Computed values

Task: estimate the GGA-PBE result for WIr₃ in No. 221 (remark: without LO-TO splitting).
Answer: highest Γ-point phonon frequency 163 1/cm

Q: What does vdW-DF2 give for AlGaSbAs in No. 25 (remark: without LO-TO splitting)?
A: The highest Γ-point phonon frequency is 306 1/cm.

Task: estimate the SevenNet-l3i5 (machine-learned potential) result for Sn4GeSiO8 in P3m1 (remark: without LO-TO splitting).
Answer: highest Γ-point phonon frequency 837 1/cm

Task: estimate the SevenNet-l3i5 (machine-learned potential) result for CrTaSe₄ in No. 65 (remark: without LO-TO splitting).
Answer: highest Γ-point phonon frequency 243 1/cm

Q: What does GGA-PBE give for LuYO3 in P3m1 (remark: without LO-TO splitting)?
A: The highest Γ-point phonon frequency is 503 1/cm.

Q: What does PET-MAD-S 1.6 (machine-learned potential) give for BeNi in No. 221 (under biaxial strain of +1.6% in the (001) plane) (remark: without LO-TO splitting)?
A: The highest Γ-point phonon frequency is 484 1/cm.

Task: estimate the PET-OMat-S (machine-learned potential) result for Mg₂SSe in No. 166 (under biaxial strain of -2.4% in the (11-20) plane) (remark: without LO-TO splitting).
Answer: highest Γ-point phonon frequency 346 1/cm

Task: estimate the SevenNet-0 (machine-learned potential) result for AgSbO₂ in No. 12 (remark: without LO-TO splitting).
Answer: highest Γ-point phonon frequency 589 1/cm

Q: What does GGA-PBE give for In₂NiSn in No. 225 (remark: without LO-TO splitting)?
A: The highest Γ-point phonon frequency is 111 1/cm.

Task: estimate the GGA-PBEsol result for TiRuIrAl in No. 99 (under uniaxial strain of +3% in the [001] direction) (remark: without LO-TO splitting).
Answer: highest Γ-point phonon frequency 395 1/cm

Task: estimate the WC result for SrCaPCl in No. 123 (remark: without LO-TO splitting).
Answer: highest Γ-point phonon frequency 253 1/cm

Q: What does SevenNet-0 (machine-learned potential) give for Sr₂Zr₂O₃Se₃ in No. 47 (remark: without LO-TO splitting)?
A: The highest Γ-point phonon frequency is 804 1/cm.